DFT results

α-cristobalite SiO2(101) with a single-silanol density of 4.9 nm⁻², band of the O-H stretch of OH bonded to Si and Zr (one mode per cell) at the reacting site before the step Zr-O-H* + HfCl4 → Zr-O-HfCl3* + HCl (earlier: ZrCl4 binds at O-H and loses Cl as HCl, then H2O replaces the grafted group's Cl with OH, releasing HCl (three times)), 1.6 nm² cell by DFT-PBEsol (remark: not checked against measurements; rough, from few k-points) => IR intensity per cell summed over both in-plane directions 160 km/mol